Ta2Ni3Ga (P63/mmc) by DFT-r2SCAN => largest local moment 0.46 Bohr magnetons, magnetization 0.37 T, magnitude of the spin polarization at the Fermi level 57 %, energy change from FM to the most stable non-FM ordering 11 meV per magnetic atom
Hf<sub>2</sub>Sc<sub>3</sub>Sb<sub>3</sub> (10-10) (P6<sub>3</sub>/mcm, hexagonal) by r2SCAN+rVV10 => workfunction 4.19 eV